DFT results

Within AK13, Ga1 H6 Y1 (space group Fm3̄m, cubic) is found to have a mh* (harmonic average over directions) of 0.688 m₀.

Within DFT (LDA), Bi1 Mn1 O4 (space group I4₁/amd, tetragonal) (90° magnetic spiral) is found to have a largest local spin magnetic moment μ_spin of 1.568 μ_B and an E − E(FM start) of 2.994 meV per Mn atom.

Within hybrid DFT (HSE06), Hg2 Pb1 Se4 Zn1 (space group R3m, rhombohedral) is found to have a calculated minimum direct band gap of 0.880 eV.

Within vdW-DF2, C3 I6 (space group P1̄, triclinic) (cell parameters taken from C₃Br₆) is found to have a calculated VBM–CBM gap of 0.25 eV.

Within DFT (r2SCAN), Al1 O3 Ti1 (space group R3̄, rhombohedral) (+1.5% (0001) biaxial strain) is found to have a net magnetic moment μ of 0.20 μ_B/atom.

Within DFT (r2SCAN), C1 Cd1 Hf1 Zr1 (space group Amm2, orthorhombic) is found to have a maximum distance from Zr to its first-shell neighbors of 2.331 Å.

Within PET-OMat-S (machine-learned potential), Cu2 In2 Ni1 Pd1 Zr2 (space group P4̄m2, tetragonal) is found to have a single-crystal elastic constant C44 of 67.25 GPa, a Hill-averaged Poisson ratio of 0.345, a longitudinal sound velocity vl (polycrystalline) of 4.596 km s⁻¹, an aggregate shear-wave velocity VS of 2.236 km s⁻¹ and a Debye temperature from elastic constants of 292.2 K.

Within HSE06+D3, Bi2 S1 Sb2 Te5 (space group P2/m, monoclinic) (+1% (001) biaxial strain) is found to have a volume per atom of 32.2 Å3/atom.

Co3Si (space group P63/mmc) was studied in AM05, where its average DOS within approximately ±0.2 eV of the Fermi level equals 1.143 states/eV per atom.

Within hybrid DFT (HSE06), Mn1 Pd1 Sb4 (space group P2/m, monoclinic) (up-up-down-down spin configuration) is found to have a net magnetic moment μ of 0.00 μ_B/atom.

Within MACE-MPA-0 (machine-learned potential), As2 Fe1 Hf4 Zr2 (space group Amm2, orthorhombic) (-1% [010] uniaxial strain) is found to have a volume per atom of 18.8 Å3/atom.

Experimentally, unstrained WO3 (P21/c) has a smallest direct gap of 3.5 eV (direct optical gap, photoelectrochemical). Within TPSSh, tetragonal WO₃ (space group P4/ncc, tetragonal) (+0.75% [001] uniaxial strain) is found to have a calculated minimum direct band gap of 1.831 eV and a median optical excitation energy of 5.486 eV.

Within hybrid DFT (HSE06), Ca3 N3 Si1 (space group R3̄, rhombohedral) (cell parameters taken from Sr₃SiN₃) is found to have a calculated minimum direct band gap of 1.337 eV.

Within r²SCAN+D3(BJ), tetragonal CHN (at a pressure of 2 GPa) is found to have a calculated VBM–CBM gap of 6.52 eV.

Within LC-ωPBE, Al3 B1 N6 Sc2 (space group R3, rhombohedral) (+3% (0001) biaxial strain) is found to have a calculated minimum direct band gap of 9.707 eV.

Co1 Fe1 Ta10 (space group I4/mmm, tetragonal) was studied in PBEsol+DMFT, where its largest lasting magnetic moment of any d shell in the paramagnetic regime equals 0.375 μ_B, its largest unscreened (instantaneous) d-shell local moment equals 1.825 μ_B and its quasiparticle mass enhancement 1/Z equals 1.118.

Ge1 Ni1 O3 (space group R3̄, rhombohedral) (ordered, space group R3̄, 62% unlike pairs) was studied in N12 (remark: not the ground state; doubtful: it includes the strain energy of another functional's geometry), where its energy relative to the R3̄ ordering with 25% unlike pairs equals 128.3 meV per atom.

Within r²SCAN+D3(BJ), TaMo4Se10 (space group P1) is found to have an E_f of -0.78 eV/atom.

Ag2 Bi2 Na1 Rb3 (space group Pm, monoclinic) was studied in DSH, where its calculated VBM–CBM gap equals 1.21 eV.

Ga4 Ni3 Pd1 Pt4 (space group Cm, monoclinic) was studied in DFT (r2SCAN), where its average DOS within approximately ±0.4 eV of the Fermi level equals 0.547 states/eV per atom.

Within r²SCAN+SOC, Ag2 Ca3 Ir2 N2 Sr1 (space group Fmmm, orthorhombic) is found to have a volume per atom of 20.0 Å3/atom.

Ni5CuGe2 (space group R-3m) was studied in DFT (PBEsol) (remark: without LO-TO splitting), where its highest optical phonon frequency at Γ equals 260 cm⁻¹.

Within DFT (r2SCAN), Co4 Cu1 Ni2 Pt1 (space group P4mm, tetragonal) is found to have an average DOS within approximately ±0.2 eV of the Fermi level of 0.676 states/eV per atom, a spin polarization P close to the Fermi level of -57.93 % and a largest local spin magnetic moment μ_spin of 2.033 μ_B.

Within DFT (r2SCAN), Hf3 Ru1 (space group Pm3̄n, cubic) is found to have an average DOS within approximately ±0.2 eV of the Fermi level of 1.132 states/eV per atom.